Computed values

Ti(CH3)Cl3 adsorbed on Al-terminated Al3Ti(110) precovered with 10.7 C per nm², 1.4 nm² cell; rev-vdW-DF2 (remark: the surface itself rearranges; the layer rearranges into a lower form than its reference; an adsorbed state may be short-lived; it may split as it lands; may include a further rebuilding of the surface); work function shift upon adsorption 0.00 eV; highest harmonic vibrational frequency of the adsorbate 2994 1/cm